Simulation summary

Calculations on the gas-phase dissociative ionization e⁻ + Al(OMe)3 → Al(OMe)2 + OCH3⁺ (rearranged) + 2 e⁻ with ωB97M-V//ωB97X-D3(BJ) (remark: not checked against measurements) yield a thermodynamic threshold energy at 0 K of 12.10 eV.

With DFT (r2SCAN), we obtain for InGaZnO4 (R3m) with H on 2.78% of the O sites (1.4×10²¹ cm⁻³) (crystal with Ga and Zn in separate layers, periodic array of neutral dopants, site beside 1 Ga and 3 Zn, at the undoped r2SCAN lattice, site symmetry m, no spin-orbit coupling) (remark: not checked against measurements) an E_F − E_CBM of the pure host at equal electron concentration with a homogeneous compensating background charge of 1.344 eV.

With detailed balance with unit sticking on optB88-vdW//rev-vdW-DF2, we obtain for NO adsorbed on Si-terminated tetragonal WSi2(112) (remark: the same calculation in rev-vdW-DF2 missed its lab check on binding energies; the surface itself rearranges) a log10(k_d/s⁻¹) for desorption at 200 °C of -11.0, a log10(k_d/s⁻¹) for desorption at 300 °C of -6.1 and a log10(k_d/s⁻¹) for desorption at 400 °C of -2.7.

Calculations on B–O bond cleavage in B(OH)2-OSi(OH)3 (a borosilicate glass cluster model) by HF in aqueous solution (3 further explicit waters, etchant at 1 mol/L, an alternative to the lowest path found, associative path) with PBE0-D3(BJ)/SMD//B3LYP-D4 (remark: this method missed its lab check) yield a ΔG‡(25 °C, largest rise from reactants or any earlier minimum) of 47.3 kJ/mol.

Calculations on Ge on Al's site in AlSb (F-43m) (charge +1, no free-carrier scattering) with r²SCAN + T-matrix and Boltzmann transport (remark: this method missed its lab check on dopants that give free carriers; the defect's scattering is probably a little low) yield a phonon thermal conductivity at 300 K and a defect density of 1 × 10¹⁷ cm⁻³ of 62.8 W/mK, a lattice thermal conductivity (LTC) with 1 × 10^18 defects/cm^3 at T = 300 K of 62.4 W/mK, a lattice thermal conductivity (LTC) with 1 × 10^19 defects/cm^3 at T = 300 K of 59.0 W/mK, a κ_ph (T = 300 K, N_def = 1 × 10²⁰ cm⁻³) of 42.3 W/mK and a lattice thermal conductivity at 300 K for a defect concentration of 1 × 10²¹ cm⁻³ of 18.7 W/mK.

With LAK on r²SCAN geometries, we obtain for an O atom (bonded to 3 Ga and 1 Zn; 3.45 Å from the defect) at an O vacancy holding one H (charge -1; as H on metal; the missing O was bonded to 2 In and 1 Ga; nearest metals Ga at 1.7 Å, In at 1.8 Å, In at 2.2 Å, Ga at 3.3 Å and Zn at 3.5 Å) in melt-quenched amorphous InGaZnO4 (quench rate 3 K/ps) (remark: such values missed their lab check; a learned potential made the glass; it may ionize in a larger cell; metals trap two of the electrons, and in HSE06 such forms are almost never as stable as charge +1) a NQCC C_Q for ¹⁷O of 2.09 MHz.

Calculations on an O atom (neighbours Zn at 1.98 Å (which has 4 O), Zn at 2.04 Å (4 O), Zn at 2.15 Å (5 O), In at 2.29 Å (5 O), Zn at 2.29 Å (5 O)) in amorphous In-Zn oxide (In:Zn = 1:3) (defect-free, quenched sample 2) with HSE06 ΔSCF on r²SCAN geometries (remark: not checked against measurements; a learned potential made the glass) yield an O 1s core-level shift (CLS) from the mean O binding energy in the pristine film of -0.23 eV.

Calculations on Zn in an interstitial position (Zn(i)) in ZrN (Fm-3m) with RPBE on r²SCAN geometries (remark: not checked against measurements; it pushes an atom of N off its site) yield a heat of solution of Zn from bulk zinc of 7.77 eV.

With HSE06 on r²SCAN geometries, we obtain for 4H-SiC (P63mc) doped with bismuth to 1.3×10²¹ cm⁻³ (2.78% of the carbon sites) (periodic array of neutral dopants, site beside 4 Si (hexagonal), at the undoped r2SCAN lattice, site symmetry 3m, no spin-orbit coupling) (remark: not checked against measurements) a computed host E_g without dopants of 3.137 eV.

Calculations on the reaction Mg-O + H2O → Mg-OH + H-O of one molecule with one Mg-O bond in MgAl2O4 glass (at one 2.14 Å bond picked for a low product, with the attacked Mg bonded to 5 O, and the leaving O to 2 Al and 2 Mg at angles of 106°, 116° and 130° to the bond) with r²SCAN+rVV10 (remark: barely checked against measurements; a learned potential made the glass; other bonds change too; probably about 0.2 eV too low, to judge by coupled cluster on molecules; the search is unsure in glasses with a metal) yield an activation barrier ΔE‡ referenced to the molecule's most stable precursor state at the bond of 0.45 eV.

Calculations on the dissociation of adsorbed SiH3Cl into adsorbed SiH3 and Cl on Mo(110) with harmonic transition-state theory on rev-vdW-DF2 (remark: this method missed its lab check on barriers; it probably has a faster way to split; the saddle is mainly another motion than the bond's breaking) yield a log10 of the forward rate constant in s⁻¹ at 200 °C of 8.1, a log10 of the forward rate constant in s⁻¹ at 300 °C of 8.9, a log10 of the forward rate constant in s⁻¹ at 400 °C of 9.4, a log10 of the reverse rate constant in s⁻¹ at 300 °C, per site at unit coverages of 0.4 and a log₁₀ of the surface reaction probability per collision from the gas phase at 300 °C of 0.0.

With DFT (PBEsol), we obtain for the asymmetric Σ27 35.4° (1 -4 1)/(-11 -4 5) GB in CsCl-type NiAl with Ni on Al sites (lowest arrangement found, 3.83 antisite atoms per nm²) (remark: not checked against measurements) an average ΔE_seg per antisite with respect to substitution in bulk NiAl (negative values favor segregation) of -0.60 eV.

With rev-vdW-DF2//PBE0-D3(BJ), we obtain for the gas-phase reaction NbF3 → NbF2 + F (remark: not checked against measurements; a ground state's spin is unsure) a 298 K enthalpy of reaction of 586.4 kJ/mol.

Calculations on Al(CH3)I adsorbed at the Al-terminated γ-TiAl(110) surface with rev-vdW-DF2 (remark: this method missed its lab check) yield a ΔE_form (ref. Al(s), CH4(g), HI(g), H2(g)) of -1.74 eV.

With r²SCAN+rVV10, we obtain for a top Al atom (originally bonded to 3 O) carrying 3 Cl and 2 CO (the surface has 3 H on its O atoms) on bare α-Al2O3(0001) (1.37 nm² cell) (remark: a state may be metastable) a net Bader charge on the Al atom of 2.53 e, an overall QTAIM (Bader) charge of the ligands of -2.58 e, an outward atomic displacement of Al of 2.22 Å, a shortest Al–surface bond length of 1.85 Å and a number of unbroken bonds between the Al atom and the surface of 1.

With transition-state theory on HSE06-D3(BJ)//r²SCAN+rVV10, we obtain for the reaction Mo(CO)6 → Mo(CO)5* + CO at a full inhibitor layer of butyltrihydroxysilane (bound by Si(nBu)(OH)3 + H* → SiC4H11O2* + H2O; 2.8 per nm²) on a-SiO2 slab with 4.1 surface OH per nm² (1.45 nm² cell, gas at 10 Pa) (remark: not checked against measurements; from a constrained structure, not a true saddle; one patch of a glass that a learned potential made; the slab has a lower form; with estimated vibrations) a log10(k/s⁻¹) from the adsorbed state at 250 °C of -6.0.

Calculations on an In atom (neighbours O at 2.06, 2.11, 2.14, 2.16 and 2.22 Å; nearest metal In at 2.95 Å; 2.22 Å from the defect) at an O vacancy (charge +1; the missing O was bonded to 2 In and 2 Ga; nearest metals Ga at 1.8 Å, In at 2.1 Å, In at 2.2 Å, Ga at 2.5 Å and Ga at 3.8 Å) in amorphous In-Ga oxide (In:Ga = 1:2) with DFT (r2SCAN) (remark: a learned potential made the glass; this form is never the stable one in HSE06) yield a N_s↑ − N_s↓ in the atom's PAW sphere of 0.003 electrons, an atomic p spin population (PAW sphere) of 0.004 electrons and a d-projected spin population within the atomic PAW sphere of 0.006 electrons.

Calculations on an isolated slab with 5 metal-atom layers built from bulk P21/c HfO2 in the (-111) orientation (bare) with LDA on r²SCAN+rVV10 geometries (remark: not checked against measurements) yield a surface energy σ (mean of both faces) of 1.40 J/m^2, an energy above the bulk monoclinic (P21/c) polymorph of 379.7 meV per cation and an absolute difference in E_vac between the top and bottom surfaces of 0.00 eV.

With r²SCAN+rVV10, we obtain for the reaction HfCl3* → HfCl2* + Cl* (further dissociation; following HfCl4 → HfCl3* + Cl*; the grafted Hf is bonded to two Ge of the surface) on bare Ge(100), with buckled dimers (p(2×2)) (1.28 nm² cell) (remark: not checked against measurements; other bonds change too) a Δ_rE of 0.28 eV.

With r²SCAN-D4//ωB97X-D3(BJ), we obtain for the gas-phase dissociative ionization e⁻ + InH3(OMe2) → InH2(OMe2) + H⁺ + 2 e⁻ (remark: not checked against measurements) a thermodynamic threshold energy at 0 K of 16.63 eV.

With PBE0-D3(BJ) on r²SCAN+rVV10 geometries, we obtain for the reaction Si-O + HF → Si-F + H-O of one molecule with one Si-O bond in Si2N2O glass (at one 1.63 Å bond picked for a low transition state, with the attacked Si bonded to 3 O and 1 N, and the leaving O to 2 Si at an angle of 120° to the bond) (remark: the same calculation in r2SCAN+rVV10 missed its lab check on reaction energies; a learned potential made the glass; the attacked bond doesn't fully break) a reaction energy ΔE referenced to the isolated molecule and the bare glass, negative if favorable of -0.99 eV.

Calculations on the vacancy-Sn pair (Va(N)–Sn(Ga)) in GaN (net spin 0 μB at charge +2 and 1 μB at charge +1) with DD-r²SCAN (remark: such values missed their lab check) yield an E_em for electron capture at q = +2 (vertical, if radiative) of 0.31 eV, an E_abs for electron photoemission to the conduction band from q = +1 (vertical) of 1.75 eV, a classical (Franck-Condon) emission energy for radiative hole capture at charge +1 of 1.94 eV and a vertical optical ionization energy, hole to the valence band, initial charge state +2 of 3.38 eV.

Calculations on the gas-phase reaction InH2(OMe) → InH2 + OMe with a collision-limit estimate on ωB97M-V//PBE0-D3(BJ) (remark: not checked against measurements) yield an upper bound on log10(k∞/s⁻¹) at 200 °C of -17.8, an upper bound on log10(k∞/s⁻¹) at 300 °C of -11.6 and an upper bound on log10(k∞/s⁻¹) at 400 °C of -7.3.

Calculations on a substitutional Re impurity at the Ge site (Re(Ge)) in α-GeTe (R3m) with r²SCAN+rVV10 with HSE06 band edges (remark: a charge may not be stable; such peaks were too low in GaN; this method missed its lab check on levels) yield a PL peak position for radiative electron capture by the +1 charge state of 0.33 eV.

Calculations on the dissociation of adsorbed CH4 into adsorbed CH3 and H on Ru(10-15) with r²SCAN+rVV10//rev-vdW-DF2 (remark: the same calculation in rev-vdW-DF2 missed its lab check) yield a forward activation barrier from the adsorbed reactant of 0.53 eV and an E_a,app (from the gas-phase reactant) of 0.09 eV.

With ωB97M-V without VV10//ωB97X-D3(BJ), we obtain for gaseous XeF2 (name: xenon difluoride) (remark: not checked against measurements) an isotropic static electronic polarizability of 5.26 Å3.

Calculations on Si_Ga at the 180° (10-10) domain wall in wurtzite GaN (the zigzag inversion boundary IDB*, charge +1, one defect per 99 Å² of wall, wall moving held flat) with PBEsol on r²SCAN+rVV10 geometries (remark: not checked against measurements; uncorrected for its images' field, which can attract the wall) yield an activation energy of the single wall step that crosses the defect, taken in the easier direction of 3.574 eV, a barrier to the wall stepping through the defect in the less favorable direction of 3.732 eV, a largest overall uphill energy for the domain wall to get past the defect, easier of the two directions of 3.574 eV and a maximum cumulative energy rise as the domain wall passes the defect, harder direction of 3.732 eV.

With PBE0-D3(BJ)/SMD//B3LYP-D4, we obtain for NH2O⁻-mediated Ge–Si bond scission in the SiGe model cluster GeH2(SiH3)-SiH3 in water (3 further explicit waters, etchant at 1 mol/L, direct path with no adduct) (remark: this method missed its lab check; the change with temperature is unreliable; ωB97M-V's barriers for Ge and SiGe are far above those from measured etch rates) a log10 of the Eyring rate constant per bond (s⁻¹) at 80 °C and 1 M etchant of -8.3.

Calculations on SiPh(OMe)3 adsorbed on bare W(110) (coverage 0.67 per nm², intact) with vdW-DF2 (remark: the same calculation in r2SCAN+rVV10 missed its lab check) yield an E_slab+ads − E_slab − E_ads,free of -1.69 eV.

With transition-state theory on HSE06-D3(BJ)//r²SCAN+rVV10, we obtain for the reaction Ru(dmbd)(CO)3 → Ru(dmbd)(CO)2* + CO (neutral ligand's displacement; dmbd = 2,3-dimethylbutadiene) on beta-Si3N4 (0001) surface, 6.0 NH2/nm² + 6.0 NH/nm² (1.50 nm² cell) (remark: not checked against measurements) a log10 of the rate constant in s⁻¹ from the adsorbed state at 100 °C of -9.6, a log10 of the rate constant in s⁻¹ from the adsorbed state at 200 °C of -4.9, a log10 of the rate constant in s⁻¹ from the adsorbed state at 300 °C of -1.8 and a log10 of the rate constant in s⁻¹ from the adsorbed state at 400 °C of 0.3.

Calculations on the gas-phase reaction CoCp2 + SiH(NH2)3 → CoHCp + Si(NH2)3(cyclo[CHCHCHCHCH]) (second reactant: a molecular model of a hydride on nitride; surface modeled: silicon nitride) with PBE0-D3(BJ)//ωB97X-D3(BJ) (remark: not checked against measurements; the saddle lies below the separated products; another of the model's groups binds in the highest saddle, which may lie too low) yield a ΔH‡(298 K) from separated reactants on the quartet surface of 78.1 kJ/mol.

With r²SCAN-D4//ωB97X-D3(BJ), we obtain for the gas-phase reaction e + ICN → CI + N⁺ + 2e (parent molecule: cyanogen iodide) a thermodynamic threshold energy at 0 K of 22.82 eV.